DFT results

1. tetragonal Rh2NiGa3 in P4/mmm, neutral Rh-on-Ni antisite (Rh_Ni), 24-atom cell, from the pure elements: hybrid DFT (HSE06) (remark: doubtful: it includes the strain energy of another functional's geometry) formation enthalpy -0.84 eV
2. rhombohedral SrCaNiZn in R3m, neutral Zn vacancy (V_Zn), 28-atom cell, from the pure elements: DFT (r2SCAN) formation enthalpy 1.29 eV
3. rhombohedral SnGe4S2Se3 in R3m, neutral Se-on-Sn antisite (Se_Sn), 40-atom cell, from the pure elements: DFT (LDA) formation enthalpy 1.67 eV
4. orthorhombic PbFe2HfO6 in Amm2, neutral O vacancy (V_O) (next to 2 Fe and 1 Hf), 30-atom cell, from the pure elements: BEEF-vdW (remark: not the ground state; doubtful: it includes the strain energy of another functional's geometry) formation enthalpy 3.73 eV
5. MnPd14Cu in P4/mmm, neutral Cu-on-Pd antisite (site 1 of 5), 32-atom cell, from the pure elements: DFT (PBEsol) formation enthalpy -0.16 eV
6. cubic TaTi3C4 in Pm-3m, neutral C self-interstitial (C_i), 32-atom cell, from the pure elements: LAK (remark: doubtful: it includes the strain energy of another functional's geometry) formation enthalpy 4.70 eV
7. Ba2LaFe3O9 in P-3m1, neutral O vacancy (site 1 of 2), 45-atom cell, from the pure elements: DFT (r2SCAN) formation enthalpy 2.08 eV
8. orthorhombic InGaAs2 in Pmm2, neutral As-on-Ga antisite (As_Ga) (site 1 of 2), 24-atom cell, from the pure elements: PET-OMat-S (machine-learned potential) formation enthalpy 1.62 eV